Calculated properties

Within r2SCAN+rVV10, orthorhombic C12H12N4NiO4 in Fddd, No. 70 is found to have a gap slope with pressure of -172 meV/GPa, a calculated gap slope with log volume of 4.04 eV, a calculated least direct gap slope with log volume of 3.92 eV, a log moment slope with log volume of -0.03 and a hydrostatic bulk modulus of 23.4 GPa.

monocarboaluminate (Ca4Al2(CO3)(OH)12·5H2O) was studied in r2SCAN+rVV10, where its gap slope with pressure equals 194 meV/GPa, its calculated gap slope with log volume equals -8.76 eV, its calculated least direct gap slope with log volume equals -8.65 eV and its hydrostatic bulk modulus equals 45.2 GPa.